{"formula": "clean β-Ga₂O₃(010) slab", "case": "O atom (bonded to H and C; donating an H bond to O) of intact adsorbed acetic acid, surface coverage 0.73 nm⁻²", "xc": "r2SCAN ΔSCF on r2SCAN+rVV10 geometries", "remark": "its lab check passed, but had no case like this; the surface is metastable, as it has a lower form; at best metastable, as a reacted form is lower; a bond of the surface opens", "O 1s binding energy (referenced to the vacuum level of the adsorbate-free surface, calibrated to one measured line) [eV]": 537.51, "EB(O 1s) − EB(substrate O 1s) [eV]": 1.17, "initial-state contribution to the O 1s core-level shift relative to the substrate peak [eV]": -0.09, "final-state component of the O 1s CLS (referenced to the substrate line) [eV]": 1.26}
{"formula": "SiO₂(101) (α-cristobalite, 4.9 OCH₃ nm⁻²)", "case": "surface O atom (bonded to Si, and to Al of the adsorbate; 1.3 Å below the adsorbate-free surface's top heavy atom) beside reacted AlMe2Cl (split into CH3AlCl (on O) and C2H6 (with CH3 from the slab, with no bond to the surface)), surface coverage 0.61 nm⁻²", "xc": "r2SCAN ΔSCF on r2SCAN+rVV10 geometries", "remark": "its lab check passed, but had no case like this; other products may be lower", "O 1s binding energy (referenced to the vacuum level of the adsorbate-free surface, calibrated to one measured line) [eV]": 535.72, "EB(O 1s) − EB(substrate O 1s) [eV]": -1.14, "initial-state contribution to the O 1s core-level shift relative to the substrate peak [eV]": -1.03, "final-state component of the O 1s CLS (referenced to the substrate line) [eV]": -0.11}
{"formula": "α-Al₂O₃ (0001) (hydroxylated, bridging OH: 15.3 nm⁻²)", "case": "surface O atom (bonded to 2 Al, and to B of the adsorbate; 0.1 Å below the adsorbate-free surface's top heavy atom; one of 3 alike) beside the adsorbed product of the step O-H* + (O)2BCl* → (O)3B* + HCl (earlier: BCl3 binds at O-H and loses Cl as HCl, then the grafted group loses Cl as HCl to another O-H), surface coverage 0.73 nm⁻²", "xc": "PBEsol ΔSCF on r2SCAN+rVV10 geometries", "remark": "its lab check passed, but had no case like this; the product may have lower forms", "O 1s binding energy (referenced to the vacuum level of the adsorbate-free surface, calibrated to one measured line) [eV]": 535.27, "EB(O 1s) − EB(substrate O 1s) [eV]": 0.93}
{"formula": "hydroxylated monoclinic HfO2(001), with 7.6 bridging OH per nm²", "case": "O atom (in MoO2; bonded to Mo) of the adsorbed product of the step O-H* + O-MoO2Cl* → (O)2MoO2* + HCl (earlier: MoO2Cl2 binds at O-H and loses Cl as HCl), coverage 0.95 per nm²", "xc": "HSE06 ΔSCF on r2SCAN+rVV10 geometries", "remark": "its lab check passed, but had no case like this; the product may have lower forms", "O 1s binding energy (referenced to the vacuum level of the adsorbate-free surface, calibrated to one measured line) [eV]": 535.91, "EB(O 1s) − EB(substrate O 1s) [eV]": 0.60}
{"formula": "amorphous InGaZnO₄ surface at a coverage of 6.9 OH per nm²", "case": "O atom (in C4H13N2OSn; bonded to H and Sn; donating an H bond to O) of the adsorbed product of the step O-Sn(NMe2)3* + H2O → O-Sn(NMe2)2(OH)* + HNMe2 (earlier: Sn(NMe2)4 binds at O-H and loses NMe2 as HNMe2), surface coverage 0.86 nm⁻²", "xc": "r2SCAN ΔSCF on r2SCAN+rVV10 geometries", "remark": "its lab check passed, but had no case like this; one small patch, and a learned potential made the glass; the surface is metastable, as it has a lower form; the product may have lower forms", "O 1s binding energy (referenced to the vacuum level of the adsorbate-free surface, calibrated to one measured line) [eV]": 535.33, "EB(O 1s) − EB(substrate O 1s) [eV]": 0.78, "initial-state contribution to the O 1s core-level shift relative to the substrate peak [eV]": -0.43, "final-state component of the O 1s CLS (referenced to the substrate line) [eV]": 1.21}
{"formula": "a-Si₃N₄ with 4.3 NH₂/nm² and 4.3 NH/nm²", "case": "O atom (in a molecule with no bond to the surface; bonded to H and C; accepting an H bond from N, donating an H bond to N) of intact adsorbed MeOH, surface coverage 0.86 nm⁻²", "xc": "HSE06 ΔSCF on r2SCAN+rVV10 geometries", "remark": "its lab check passed, but had no case like this; one small patch, and a learned potential made the glass; the surface is metastable, as it has a lower form", "O 1s binding energy (referenced to the vacuum level of the adsorbate-free surface, calibrated to one measured line) [eV]": 536.49}
{"formula": "bare InP(110)", "case": "O atom (bonded to C, and to In of the surface; accepting an H bond from O) of intact adsorbed hexafluoroacetylacetone (enol), coverage 0.68 per nm²", "xc": "PBEsol ΔSCF on r2SCAN+rVV10 geometries", "remark": "its lab check passed, but had no case like this", "O 1s binding energy (referenced to the vacuum level of the adsorbate-free surface, calibrated to one measured line) [eV]": 536.14}
{"formula": "pristine rutile SnO₂(110)", "case": "O atom (in CHO2; bonded to C, and to Sn of the surface; one of 2 alike) of reacted HCOOH (split into CHO2 (on Sn) and H (on O)), surface coverage 0.78 nm⁻²", "xc": "HSE06 ΔSCF on r2SCAN+rVV10 geometries", "remark": "its lab check passed, but had no case like this; other products may be lower", "O 1s binding energy (referenced to the vacuum level of the adsorbate-free surface, calibrated to one measured line) [eV]": 538.93, "EB(O 1s) − EB(substrate O 1s) [eV]": 1.92}
{"formula": "bare monoclinic ZrO2(-111)", "case": "surface O atom (bonded to 2 Zr, and to B of the adsorbate; level with the adsorbate-free surface's top heavy atom) beside intact adsorbed BF3, coverage 0.75 per nm²", "xc": "HSE06 ΔSCF on r2SCAN+rVV10 geometries", "remark": "its lab check passed, but had no case like this", "O 1s binding energy (referenced to the vacuum level of the adsorbate-free surface, calibrated to one measured line) [eV]": 535.87, "EB(O 1s) − EB(substrate O 1s) [eV]": 0.70}
{"formula": "bare GaN(10-10)", "case": "O atom (in O4Ru; bonded to Ru, and to N of the surface) of reacted RuO4 (split into O3Ru (on Ga and N) and O (on Ga)), coverage 1.01 per nm²", "xc": "r2SCAN ΔSCF on r2SCAN+rVV10 geometries", "remark": "its lab check passed, but had no case like this; other products may be lower; less sure, as electrons probably drifted into a level that the hole pulls down", "O 1s binding energy (referenced to the vacuum level of the adsorbate-free surface, calibrated to one measured line) [eV]": 537.41}
{"formula": "OH- and H-passivated Ge(100)-2×1 (one of each per dimer, OH lining one side of the row and H the other)", "case": "surface O atom (bonded to H and Ge, and to Zr of the adsorbate; 0.1 Å above the adsorbate-free surface's top heavy atom) beside the adsorbed product of the step O-H* + ZrCl4 → O-ZrCl3* + HCl, surface coverage 0.78 nm⁻²", "xc": "PBEsol ΔSCF on r2SCAN+rVV10 geometries", "remark": "its lab check passed, but had no case like this; the product may have lower forms", "O 1s binding energy (referenced to the vacuum level of the adsorbate-free surface, calibrated to one measured line) [eV]": 536.88}
{"formula": "OH-terminated anatase TiO₂(001) (4.7 terminal OH nm⁻²)", "case": "surface O atom (bonded to Ti, and to Ti of the adsorbate; 0.4 Å below the adsorbate-free surface's top heavy atom) beside the adsorbed product of the step O-H* + TiI4 → O-TiI3* + HI, surface coverage 0.78 nm⁻²", "xc": "PBEsol ΔSCF on r2SCAN+rVV10 geometries", "remark": "its lab check passed, but had no case like this; the real surface's full reconstruction is left out; the product may have lower forms", "O 1s binding energy (referenced to the vacuum level of the adsorbate-free surface, calibrated to one measured line) [eV]": 535.61, "EB(O 1s) − EB(substrate O 1s) [eV]": -0.08}
{"formula": "MgO(111) after surface hydroxylation, with 13.1 OH/nm² in bridging positions", "case": "surface O atom (bonded to H and 3 Mg, and to Hf of the adsorbate; donating 2 H bonds to O; 0.4 Å above the adsorbate-free surface's top heavy atom) beside intact adsorbed Hf(NMe2)4, surface coverage 1.09 nm⁻²", "xc": "r2SCAN ΔSCF on r2SCAN+rVV10 geometries", "remark": "its lab check passed, but had no case like this", "O 1s binding energy (referenced to the vacuum level of the adsorbate-free surface, calibrated to one measured line) [eV]": 534.03, "EB(O 1s) − EB(substrate O 1s) [eV]": 1.80, "initial-state contribution to the O 1s core-level shift relative to the substrate peak [eV]": 1.78, "final-state component of the O 1s CLS (referenced to the substrate line) [eV]": 0.02}
{"formula": "(111) surface of TiN with a full oxygen overlayer where the next nitrogen layer would lie and hydrogen on every third oxygen atom", "case": "surface O atom (bonded to 3 Ti, and to C of the adsorbate; 0.1 Å above the adsorbate-free surface's top heavy atom) beside intact adsorbed CF2, surface coverage 1.08 nm⁻²", "xc": "RPBE ΔSCF on r2SCAN+rVV10 geometries", "remark": "its lab check passed, but had no case like this; an idealized termination; at best metastable, as a reacted form is lower", "O 1s core-level binding energy relative to EF (calibrated against one experimental peak) [eV]": 532.30}
{"formula": "hydroxylated hexagonal La₂O₃(0001) (10.0 OH/nm²)", "case": "surface O atom (bonded to 4 La; 3.1 Å below the adsorbate-free surface's top heavy atom) beside intact adsorbed HCOOH, surface coverage 0.83 nm⁻²", "xc": "PBEsol ΔSCF on r2SCAN+rVV10 geometries", "remark": "its lab check passed, but had no case like this; one of several forms of this termination; the surface is metastable, as it has a lower form; at best metastable, as a reacted form is lower; a bond of the surface opens; a little less sure, as it converged slowly", "O 1s binding energy (referenced to the vacuum level of the adsorbate-free surface, calibrated to one measured line) [eV]": 532.05}
{"formula": "amorphous Ta₂O₅ surface at a coverage of 4.7 OH per nm²", "case": "O atom (in C6H19N3OTa; bonded to H and Ta; accepting an H bond from O, donating an H bond to O) of the adsorbed product of the step O-Ta(NMe2)4* + H2O → O-Ta(NMe2)3(OH)* + HNMe2 (earlier: Ta(NMe2)5 binds at O-H and loses NMe2 as HNMe2), surface coverage 0.79 nm⁻²", "xc": "HSE06 ΔSCF on r2SCAN+rVV10 geometries", "remark": "its lab check passed, but had no case like this; one small patch, and a learned potential made the glass; the surface is metastable, as it has a lower form; the product may have lower forms", "O 1s binding energy (referenced to the vacuum level of the adsorbate-free surface, calibrated to one measured line) [eV]": 535.99, "EB(O 1s) − EB(substrate O 1s) [eV]": 0.68}